## LaYTa2O8 (P2, #3), (001) in-plane biaxial strain of +2.4%
PBE results
strain energy per atom: 8.512 meV atom⁻¹
avg. in-plane stress (+ = tension): 4.308 GPa

## α-diplatinum silicide
PBE results
unit-cell parameter a: 3.968 Å
length of lattice vector c: 6.018 Å
volumetric mass density: 14.66 g cm⁻³
⟨dNN⟩: 2.490 Å
shortest Si nearest-neighbour distance: 2.490 Å
maximum distance from Si to its first-shell neighbors: 2.490 Å
experimental value: a = 3.93, c = 5.92 Å (ZrH2 type), density 16.268 g/cm³ (X-ray)

## TiNbRu2 (Fm-3m)
PBE results
lowest zone-center optical phonon frequency (negative if imaginary): 171.1 cm^-1

## Co3Pt2Pd (P4/mmm, #123)
SevenNet-l3i5 (machine-learned potential) results
bulk modulus B0: 178 GPa

## Mg6PAs3 (R-3m, #166)
PET-MAD-S 1.6 (machine-learned potential) results
average volume per atom: 23 A^3/atom

## ScAl2N3 (P3m1), +2% biaxial strain in the (0001) plane
PBE0 results
calculated bandgap energy: 4.9 eV

## TaSbO5 (Pm)
PET-MAD-S 1.6+D3(BJ) (machine-learned potential) results
Voigt–Reuss–Hill shear modulus: 67.80 GPa
Young's modulus (Voigt–Reuss–Hill average): 182.4 GPa
Poisson's ratio (Hill): 0.345
aggregate compressional wave velocity VP: 6.564 km s⁻¹
vt (polycrystal): 3.192 km s⁻¹
Debye temperature from elastic constants: 446.9 K

## GeSi2N4 (Cc, #9)
PBEsol results
average volume per atom: 10 A^3/atom